Computed values

## Ge1 Pt4 Si2 Sn1 Zr4 (Pm, no. 6)
hybrid DFT (HSE06) results
mean nearest-neighbour (NN) distance of germanium for a coordination number of 4: 2.678 Å
mean nearest-neighbour (NN) distance of tin for a coordination number of 4: 2.721 Å